Computed values

compound, system, functional, remark, result
amorphous SiO₂ with a surface OH concentration of 4.1 per nm², "reaction O-H* + O-Co(C5H5)* → (O)2Co* + CpH (later ligand exchange; following O-H* + CoCp2 → O-Co(C5H5)* + CpH; the grafted Co is bonded to one O and one OH of the surface), surface cell area 1.45 nm²", ωB97M-V//r2SCAN+rVV10, r2SCAN+rVV10 missed its lab check on barriers; a spin crossing wasn't calculated; one patch of a glass that a learned potential made, "activation barrier 0.95 eV; reverse barrier (from the adsorbed products) 0.58 eV; overall barrier (largest rise from any state to a later one, desorption included) 1.49 eV"
H-passivated Si(110), "reaction BH3(g) + H* → BH2* + H2(g) (exchange with a surface group; the two bonds swap partners) at a surface Si atom, surface cell area 1.25 nm²", HSE06-D3(BJ)//r2SCAN+rVV10, not checked against measurements; a higher saddle may lie on the way; no saddle was found, activation barrier (from the adsorbed state) 0.94 eV